1. Sn3Sc4Y2O2 [I4/mmm], Ge substitutional on Sn (8-fold site), 1 of 9 replaced: r²SCAN+SOC (remark: doubtful: it includes the strain energy of another functional's geometry) substitution energy -0.57 eV
2. MoW4Ta3 [P4/mmm], Bi substitutional on Ta (site 2 of 2), 1 of 12 replaced: r2SCAN substitution energy 3.69 eV
3. Ag2YSr2 [P4/mbm], Cd substitutional on Ag, 1 of 12 replaced: r2SCAN substitution energy 0.01 eV
4. GaIn6As7 [Cm], Sn substitutional on In (site 6 of 6), 1 of 18 replaced: SevenNet-l3i5+D3(BJ) (machine-learned potential) substitution energy 0.58 eV
5. AlTa3C2 [P63/mmc], Bi substitutional on Al, 1 of 8 replaced: PBEsol substitution energy 2.27 eV
6. Al4Ga2P5As [Cm], Pb substitutional on Al (site 3 of 4), 1 of 12 replaced: r2SCAN substitution energy 2.77 eV
7. Al2CuLiSe4 [I-4], Pb substitutional on Li, 1 of 8 replaced: optB88-vdW (remark: doubtful: it includes the strain energy of another functional's geometry) substitution energy 4.21 eV
8. MoTaZr2C4 [P1], Ti substitutional on Ta, 1 of 4 replaced: PBEsol substitution energy -0.36 eV
9. cobalt(II) telluride [P4/nmm], Br substitutional on Te, 1 of 16 replaced: HSE06 (remark: doubtful: it includes the strain energy of another functional's geometry) substitution energy 0.46 eV
10. MgCu4Sn-type Ni4LaMg, Zn substitutional on Mg, 1 of 4 replaced: SCAN (remark: doubtful: it includes the strain energy of another functional's geometry) substitution energy 0.21 eV
11. Ir4Ba3Ge4 [I-42m], Co substitutional on Ir, 1 of 12 replaced: PBEsol substitution energy 0.60 eV
12. MgCr2Te4 [I41/amd], Co substituting for Cr, 1 in 8: PBEsol substitution energy 0.43 eV
13. SnZn2SiP4 [I-4], Se substitutional on P, 1 of 16 replaced: HSE06 (remark: doubtful: it includes the strain energy of another functional's geometry) substitution energy 0.80 eV
14. chalcopyrite copper aluminum sulfide [I-42d], Sb substitutional on S, 1 of 16 replaced: r2SCAN substitution energy 3.25 eV
15. double perovskite LaMgNaTeO6, Li substitutional on Na, 1 of 4 replaced: r2SCAN substitution energy 0.23 eV
16. barium iridate [C2/c], Bi substitutional on Ba (10-fold site), 1 of 6 replaced: PBEsol substitution energy 4.32 eV
17. Ni7Ti [Fm-3m], Hf substitutional on Ti, 1 of 4 replaced: SevenNet-l3i5 (machine-learned potential) substitution energy -0.12 eV
18. Zn4Se3Te [Pmm2], I substitutional on Te, 1 of 4 replaced: r²SCAN+D3(BJ)-ATM substitution energy 0.95 eV
19. TiN3Cl3 [P-1], S substitutional on Cl (site 2 of 3), 1 of 12 replaced: r²SCAN+rVV10 substitution energy 2.63 eV
20. Ag2RhSr5 [P-1], Pt substitutional on Rh, 1 of 4 replaced: PBEsol substitution energy -1.43 eV
21. ZnCd3Se2Te2 [Pm], Al substitutional on Cd (site 2 of 3), 1 of 12 replaced: BEEF-vdW substitution energy 0.59 eV
22. Pt4Ag5 [I4/mmm], Zn substituting for Pt, 1 in 12: HSE06 (remark: doubtful) substitution energy -1.19 eV
23. L12 MnNi3 [Pm-3m], Ga substituting for Ni, 1 in 24: PBEsol substitution energy -0.92 eV
24. KIBr6 [C2/m], Ba substitutional on K, 1 of 4 replaced: r2SCAN (remark: doubtful: it includes the strain energy of another functional's geometry) substitution energy -2.48 eV
25. In3Pt2 [P-3m1], Ni substitutional on In (11-fold site), 1 of 18 replaced: PET-OMat-S (machine-learned potential) substitution energy 1.07 eV
26. BaSrPtO3 [C2/m], Cl substituting for O (site 2 of 3), 1 in 18: HSE06 substitution energy 2.14 eV
27. cadmium selenide [Fm-3m], Ta substitutional on Cd, 1 of 27 replaced: r²SCAN+rVV10+SOC substitution energy 0.88 eV
28. ZrIr5P [P4/mmm], Hf substituting for Zr, 1 in 4: HSE06 substitution energy -0.12 eV
29. In2Sc3YN6 [P3m1], S substitutional on N (site 1 of 6), 1 of 24 replaced: SevenNet-0 (machine-learned potential) substitution energy 0.98 eV
30. Sn2As2Te5 [P-3m1], Bi substituting for Te (next to 3 As), 1 in 20: HSE06 (remark: doubtful: it includes the strain energy of another functional's geometry) substitution energy -0.02 eV
31. Sc4AsSbBi2 [P2/m], P substituting for Bi (site 1 of 2), 1 in 8: r2SCAN substitution energy -0.92 eV
32. Ga4InAs2Sb3 [F222], Zn substitutional on Ga (site 2 of 2), 1 of 12 replaced: TM (remark: doubtful: it includes the strain energy of another functional's geometry) substitution energy 0.54 eV